Computed values

aminated monoclinic HfO2(001), with 3.8 bridging NH2 and 3.8 bridging OH per nm², then modified (NH2 replaced by Br: 2.8 per nm²), recoil ejection of Br from the surface, T = 0 K, cell area A = 1.06 nm², outward recoil ⊥ surface, Br bound to 2 substrate Hf atoms, height −0.15 Å relative to the topmost atom
functional: r2SCAN
remark: not checked against measurements
frozen-atom removal energy (to take neutral Br far away with every atom frozen): 4.93 eV